DFT results

1. gas-phase reaction Cu(hfac)2(PH3) → Cu(hfac)2 + PH3, hfac: hexafluoroacetylacetonato: PBE0-D3(BJ) R(Cu-P_LG) in the reactant, LG = leaving group 2.787 Å, total Wiberg-Mayer bond index to the leaving ligand 0.12, relaxed stretching force constant of the bond being broken 13 N/m, Q_Bader(L), L = leaving ligand, reactant geometry 0.09 e, vertical electronic dissociation energy (unrelaxed fragments) 40 kJ/mol
2. gas-phase reaction CuCp(PEt3) → CuCp + PEt3: PBE0-D3(BJ) R(Cu-P_LG) in the reactant, LG = leaving group 2.114 Å, total Wiberg-Mayer bond index to the leaving ligand 0.62, relaxed stretching force constant of the bond being broken 189 N/m, Q_Bader(L), L = leaving ligand, reactant geometry 0.22 e, vertical electronic dissociation energy (unrelaxed fragments) 247 kJ/mol